DFT results

Q: What does HSE06-D3//r²SCAN+rVV10 give for atomic N adsorbed on β-Si3N4(0001) with 6.0 Cl and 6.0 NH per nm² (coverage 0.67 per nm²) (remark: not checked against measurements; at best metastable, as a reacted form is lower in r2SCAN+rVV10; a bond of the surface opens)?
A: The adsorption energy, negative when adsorption is favourable is -1.12 eV and the adsorption energy relative to ½ N₂ is 3.78 eV.